low-density amorphous InGaZnO₄ (5.53 g/cm³), Ga atom (bonded to 4 O; 3.16 Å from the defect) at an O vacancy holding one H (charge +1; as H on metal; the missing O was bonded to 2 In, 1 Ga and 1 Zn; nearest metals Ga at 1.7 Å, Zn at 2.0 Å, In at 2.6 Å, In at 2.9 Å and Ga at 3.2 Å)
functional: HSE06 on r²SCAN geometries
remark: such values missed their lab check; a learned potential made the glass
⁷¹Ga C_Q: -28.9 MHz